DFT results

When a surface Rh atom (bonded to 9 Rh, and to Cl of the adsorbate; level with the adsorbate-free surface's top heavy atom; one of 3 alike) beside the adsorbed product of the step MoO2Cl2 → MoO2Cl* + Cl* on clean Rh(111) (θ = 1.01 nm⁻²) is calculated with RPBE ΔSCF on r2SCAN+rVV10 geometries (remark: its lab check passed, but had no case like this; the product may have lower forms), the binding energy E_b of the rhodium 3d5/2 level with respect to the Fermi energy after calibration to one experimental line is 306.88 eV and the Rh 3d5/2 binding energy shift relative to the substrate peak is -0.34 eV.